Simulation summary

additional F atom in a-Ta4N, mean over cells by r2SCAN meta-GGA (remark: not checked against measurements; a learned potential made the glass) -> zero-point correction to the activation energy of permeation from F2 gas 0.02 eV